Calculated properties

1. monoclinic HfO₂ (No. 14), Ru in an interstitial position, net spin 0 μB at charge 0 and 1 μB at charge -1, in a metastable form at charge -1: DD-r2SCAN (remark: one charge is never the lowest (negative U); the host also self-traps holes; such values missed their lab check) emission FWHM at 0 K for hole capture in charge state -1 0.43 eV